Computed values

SrBi2Ta2O9(100) covered by SrHCl(001) by r2SCAN+rVV10 => W_sep 0.54 J/m2, shortest interfacial contact distance 2.84 angstrom, potential step due to the interface dipole -0.45 eV
Si2CN4(100) covered by TaC(100) by r2SCAN+rVV10 (remark: this method failed a lab check: work of separation) => W_sep 1.35 J/m2
ZnSb(100) covered by SrHg(100) by r2SCAN+rVV10 (remark: this method failed a lab check: work of separation) => W_sep 1.38 J/m2
Zn3P2(001) covered by CoPt(001) by r2SCAN+rVV10 (remark: this method failed a lab check: work of separation) => W_sep 2.60 J/m2